Computed values

HSE06 on r²SCAN geometries predicts that an In atom (bonded to 6 O at 2.03 to 2.34 Å) in amorphous InGaZnO4 (cooled at 3 K/ps) (defect-free, quenched sample 4) (remark: such values missed their lab check, which had only other elements; a learned potential made the glass) has a quadrupole coupling constant C_Q of ¹¹⁵In of -378 MHz.

LAK on r²SCAN geometries predicts that an In atom (bonded to 5 O; 3.77 Å from the defect) at an O vacancy holding two H (charge +2; as one H on metal and a hydroxyl; the missing O was bonded to 1 In and 2 Ga; nearest metals In at 1.8 Å, Ga at 1.8 Å, Ga at 2.7 Å, Ga at 2.9 Å and Ga at 3.5 Å) in a-InGaO (In:Ga = 3:1) (remark: such values missed their lab check, which had only other elements; a learned potential made the glass) has a quadrupole coupling constant C_Q of ¹¹⁵In of 240 MHz.

HSE06 on r²SCAN geometries gives an In atom (bonded to 5 O at 2.00 to 2.56 Å) in non-crystalline In–Ga–Zn oxide with [In]:[Ga]:[Zn] = 2:1:1 (non-defective cell, melt-quench realization 1) (remark: such values missed their lab check, which had only other elements; a learned potential made the glass) a quadrupole coupling constant C_Q of ¹¹⁵In of -163 MHz.

r²SCAN with semicore states predicts that an In atom (bonded to 5 O at 2.09 to 2.27 Å) in non-crystalline In–Ga–Zn oxide with [In]:[Ga]:[Zn] = 5:1:3 (non-defective cell, melt-quench realization 1) (remark: such values missed their lab check, which had only other elements; a learned potential made the glass; the sign means little, as η is near 1) has a quadrupole coupling constant C_Q of ¹¹⁵In of 256 MHz.

LAK on r²SCAN geometries predicts that an In atom (bonded to 5 O at 2.06 to 2.26 Å) in non-crystalline In–Ga–Zn oxide with [In]:[Ga]:[Zn] = 3:1:2 (non-defective cell, melt-quench realization 6) (remark: such values missed their lab check, which had only other elements; a learned potential made the glass) has a quadrupole coupling constant C_Q of ¹¹⁵In of -329 MHz.

HSE06 on r²SCAN geometries predicts that an In atom (with a share of the trapped electrons; neighbours O at 2.16, 2.22, 2.25, 2.27 and 2.61 Å; nearest metal In at 2.73 Å; 5.83 Å from the defect) at an O vacancy holding one H (charge -1; as H on metal; the missing O was bonded to 3 In and 1 Zn; nearest metals Zn at 1.6 Å, In at 2.1 Å, In at 2.2 Å, In at 3.6 Å and In at 3.7 Å) in amorphous In-Ga-Zn oxide (In:Ga:Zn = 4:1:1) (remark: such values missed their lab check, which had only other elements; a learned potential made the glass; it may ionize in a larger cell; metals trap two of the electrons, and in HSE06 such forms are almost never as stable as charge +1; includes a lasting rearrangement of the glass) has a quadrupole coupling constant C_Q of ¹¹⁵In of -269 MHz and an EFG asymmetry parameter η of 0.76.

LAK on r²SCAN geometries predicts that an In atom (neighbours O at 2.06, 2.11, 2.15, 2.21, 2.21 and 2.57 Å; nearest metal In at 3.20 Å; 2.77 Å from the defect) at interstitial H (charge +1; as a hydroxyl; nearest metals In at 2.6 Å, In at 2.6 Å, In at 2.8 Å, In at 2.8 Å and In at 3.5 Å) in In2O3 (amorphous) (remark: such values missed their lab check, which had only other elements; a learned potential made the glass; the sign means little, as η is near 1) has a quadrupole coupling constant C_Q of ¹¹⁵In of 190 MHz and an EFG asymmetry parameter η of 0.97.

DFT (r2SCAN) predicts that an In atom (bonded to 6 O; to 5 O without the defect; 3.87 Å from the defect) at interstitial H (charge -1; as H on metal; nearest metals In at 1.9 Å, In at 2.0 Å, Zn at 3.1 Å, Zn at 3.2 Å and In at 3.3 Å) in non-crystalline In–Ga–Zn oxide with [In]:[Ga]:[Zn] = 2:1:2 (remark: such values missed their lab check, which had only other elements; a learned potential made the glass; the structure isn't a minimum in HSE06; usually not the lowest form at this charge) has a quadrupole coupling constant C_Q of ¹¹⁵In of -208 MHz and an EFG asymmetry parameter η of 0.70.